{"compound": "8-formula-unit perovskite SrHfO₃ cell containing 1 Y and 1 Nb in place of Hf atoms", "system": "zero-stress geometry in P-1, lowest-energy atomic arrangement found, axes chosen so that apc ≤ bpc ≤ cpc", "method": "PBEsol on r2SCAN+rVV10 geometries", "remark": "not checked against measurements", "average Born effective charge of Nb along the a axis [e]": 7.16, "average Born effective charge of Nb along the b axis [e]": 7.14, "⟨Z*cc⟩ of Nb [e]": 6.60, "average Born effective charge of Y along the a axis [e]": 4.32, "average Born effective charge of Y along the b axis [e]": 4.28, "⟨Z*cc⟩ of Y [e]": 4.63}